DFT results

CrNb2Te4 (C2/m) | r²SCAN | Cr-site μ_spin magnitude (incl. SOC): 3.52 μB
MnRhCuSn (F-43m) | r²SCAN | Mn-site μ_spin magnitude (incl. SOC): 3.97 μB | Rh-site μ_spin magnitude (incl. SOC): 0.15 μB | total spin magnetization with SOC: 4.13 μB per formula unit
Ag6SnF12 (R-3) | r²SCAN | Ag-site μ_spin magnitude (incl. SOC): 0.21 μB | total spin magnetization with SOC: 1.94 μB per formula unit
Rb3UTe4 (P2/c) | r2SCAN+rVV10 | U-site μ_spin magnitude (incl. SOC): 1.52 μB
EuHg2 (P6/mmm) | r²SCAN | Eu-site μ_spin magnitude (incl. SOC): 6.86 μB
Tl2CuCoF6 (I4/mmm) | r2SCAN+U | Cu-site μ_spin magnitude (incl. SOC): 0.75 μB | Co-site μ_spin magnitude (incl. SOC): 2.61 μB | total spin magnetization with SOC: 2.00 μB per formula unit
CaBiCrO5 (Pbca) | r2SCAN+U | Cr-site μ_spin magnitude (incl. SOC): 0.78 μB | total spin magnetization with SOC: 1.00 μB per formula unit
La3Co3Sb (P2_1/m) | r²SCAN | La-site μ_spin magnitude (incl. SOC): 0.16 μB | Co-site μ_spin magnitude (incl. SOC): 1.72 μB
NiPt3 (I4/mmm) | r²SCAN | Ni-site μ_spin magnitude (incl. SOC): 0.96 μB | Pt-site μ_spin magnitude (incl. SOC): 0.31 μB | total spin magnetization with SOC: 1.80 μB per formula unit
CrFe3Sb4 (P-3m1) | r²SCAN | Cr-site μ_spin magnitude (incl. SOC): 3.30 μB | Fe-site μ_spin magnitude (incl. SOC): 2.51 μB
NiPt6Au (P4/mmm) | r²SCAN | Ni-site μ_spin magnitude (incl. SOC): 1.05 μB
BiCrGeO5 (P-1) | r2SCAN+U | Cr-site μ_spin magnitude (incl. SOC): 2.37 μB
Sr3NpO6 (R-3) | r2SCAN+U | Np-site μ_spin magnitude (incl. SOC): 0.99 μB
CuAmSe2 (P3m1) | r²SCAN | Am-site μ_spin magnitude (incl. SOC): 5.82 μB | total spin magnetization with SOC: 5.86 μB per formula unit
BaPu2Cl8 (Cm) | r2SCAN+U | Pu-site μ_spin magnitude (incl. SOC): 4.61 μB | total spin magnetization with SOC: 9.70 μB per formula unit
CeVOTe2 (C2/m) | r²SCAN | Ce-site μ_spin magnitude (incl. SOC): 0.79 μB | total spin magnetization with SOC: 3.17 μB per formula unit
Eu2HI2F (P-4m2) | r2SCAN+rVV10 | Eu-site μ_spin magnitude (incl. SOC): 6.71 μB | total spin magnetization with SOC: 13.96 μB per formula unit
Fr2NbAt6 (I4/mmm) | r2SCAN+rVV10 | Nb-site μ_spin magnitude (incl. SOC): 0.90 μB
Ta2MoO6 (P-31m) | r2SCAN+U | Ta-site μ_spin magnitude (incl. SOC): 0.17 μB | Mo-site μ_spin magnitude (incl. SOC): 1.85 μB
TaCoRu2 (P4/mmm) | r²SCAN | Co-site μ_spin magnitude (incl. SOC): 1.40 μB
diytterbium trisulfide (Yb2S3) (Pnma) | r²SCAN | Yb-site μ_spin magnitude (incl. SOC): 0.59 μB
Na3Ni2PtO6 (C2/m) | r2SCAN+U | Ni-site μ_spin magnitude (incl. SOC): 1.59 μB | Pt-site μ_spin magnitude (incl. SOC): 0.18 μB | total spin magnetization with SOC: 3.06 μB per formula unit
Rb2KNpO4 (C2/m) | r²SCAN | Np-site μ_spin magnitude (incl. SOC): 1.62 μB | total spin magnetization with SOC: 1.90 μB per formula unit
TlPuCl5 (C2/c) | r2SCAN+U | Pu-site μ_spin magnitude (incl. SOC): 3.66 μB
KRaEuWO6 (F-43m) | r²SCAN | Eu-site μ_spin magnitude (incl. SOC): 5.90 μB | total spin magnetization with SOC: 5.97 μB per formula unit
Cs2NaGdSb2 (Ibam) | r2SCAN+rVV10 | Gd-site μ_spin magnitude (incl. SOC): 7.09 μB
CsNaTcI6 (P312) | r2SCAN+rVV10 | Tc-site μ_spin magnitude (incl. SOC): 2.34 μB
BiMnInO6 (P-31c) | r2SCAN+U | Mn-site μ_spin magnitude (incl. SOC): 2.59 μB
MnTe2 (R-3m) | r2SCAN+rVV10 | Mn-site μ_spin magnitude (incl. SOC): 3.63 μB | Te-site μ_spin magnitude (incl. SOC): 0.19 μB | total spin magnetization with SOC: 3.17 μB per formula unit
RbMn2PuBr8 (P-3) | r2SCAN+U | Mn-site μ_spin magnitude (incl. SOC): 4.37 μB | Pu-site μ_spin magnitude (incl. SOC): 4.68 μB | total spin magnetization with SOC: 14.85 μB per formula unit
Hg3VO2F6 (C2/m) | r2SCAN+U+rVV10 | V-site μ_spin magnitude (incl. SOC): 0.79 μB | total spin magnetization with SOC: 1.00 μB per formula unit
HfTi2 (P6/mmm) | r²SCAN | Ti-site μ_spin magnitude (incl. SOC): 0.70 μB